Calculated properties

We ran LAK ΔSCF on r²SCAN geometries on an O atom (bonded to 3 Hf at 2.04 to 2.16 Å; 4.8 Å into the amorphous HfO2 from the electrode's outer plane) in a stack of amorphous HfO₂ MIM capacitor with Pt(111) electrodes (remark: atoms' shifts narrowly missed their lab check; one small model of the interface; the stack has a lower, rebuilt form; the oxide's binding energies are probably too high) and found that its Fermi-level-referenced O 1s binding energy (calibrated with one measured line) is 529.91 eV.
When an O atom (bonded to C, and to 2 Rh of the surface) of intact adsorbed acetone on bare (111)-oriented rhodium surface (adsorbed at an areal density of 1.01/nm²) is calculated with r²SCAN ΔSCF on r²SCAN+rVV10 geometries, the O 1s XPS peak position on a Fermi-referenced binding-energy scale calibrated with one measured line is 530.41 eV.